First-principles data

- PH$_{4}$Br (P4/nmm), two-dimensional crystal, 2 layers thick: PBEsol+D3(BJ) CBM effective mass 0.72 m₀
- Ba2MgF6 (I4/mmm): r2SCAN CBM effective mass 0.66 m₀
- ScAsO$_{3}$ (R3m): HSE06 CBM effective mass 0.98 m₀
- Sc$_{2}$AlN$_{3}$ (P2$_{1}$/m): r2SCAN (remark: doubtful) CBM effective mass 0.34 m₀
- RaCa$_{2}$Sb$_{2}$ (P$\bar{3}$m1): HSE06 CBM effective mass 0.49 m₀
- MgLaCuP$_{2}$ (P3m1): vdW-DF2 CBM effective mass 0.56 m₀
- MoSSe (Pnnm), sheet, 3 layers: LDA (remark: doubtful) CBM effective mass 0.63 m₀
- TaS$_{2}$H (R3m): rev-vdW-DF2 CBM effective mass 0.66 m₀